Q: What does HSE06//r2SCAN+rVV10 give for the removal of one surface atom as H2O(g) on reconstruction of the clean β-phase Ga₂O₃ (010) face, decorated with 20.4 hydrogen adatoms per nm² (surface unit cell of 1.37 nm²) (remark: not checked against measurements; a rebuilt layer, which a real surface needn't reach; an upper bound)?
A: The E_removal (easiest site found, any ligands from the surface) is 0.47 eV.

Task: estimate the r2SCAN+rVV10 result for the removal of one surface atom as H2O(g) on α-quartz SiO2(0001) with 9.7 geminal silanols per nm², after adsorbing 2.8 HCl per nm² (1.44 nm² cell) (remark: not checked against measurements; an upper bound).
Answer: E_removal (easiest site found, any ligands from the surface) 0.88 eV

Task: estimate the r2SCAN+rVV10 result for the removal of one surface atom as ZnCl2(g) on initially bare wurtzite ZnO(10-10), after adsorbing 6.0 HCl per nm² (1.34 nm² cell) (remark: not checked against measurements; an upper bound).
Answer: E_removal (easiest site found, any ligands from the surface) 2.39 eV

Task: estimate the RPBE//r2SCAN+rVV10 result for the removal of one surface atom as TiF4(g) on initially bare rutile TiO2(110), after adsorbing 7.8 HF per nm² (1.15 nm² cell) (remark: not checked against measurements; a rebuilt layer, which a real surface needn't reach; an upper bound; sensitive to the slab's thickness).
Answer: E_removal (easiest site found, any ligands from the surface) -0.50 eV